Simulation summary

Crystal & Case & Theory & Remark & Solution energy (taking up bixbyite In2O3 and giving off monoclinic HfO2) [eV per In] \\
\hline
free-standing HfO2 slab (parent phase: polar orthorhombic Pca21, orientation: (001), cation layers: 6) & P along [001], 1×2 supercell, 2 each of OH⁻ on the (+) polar surface and H⁺ on the (−) polar surface, Hf-site doping with 2 In plus 1 O vacancy per 52 Å² supercell, In in cation layer 1 counted from the (+) surface & PBEsol on r2SCAN+rVV10 geometries & not checked against measurements; includes a lasting rearrangement of the host & -0.052 \\